Simulation summary

| formula | symmetry | method | lattice constant a [Å] | unit-cell parameter c [Å] | density [g/cm³] | mean nearest-neighbour (NN) spacing [Å] |
|---|---|---|---|---|---|---|
| Zn3Au2Pt | No. 123 | r2SCAN | 2.919 | 10.66 | 14.35 | 2.700 |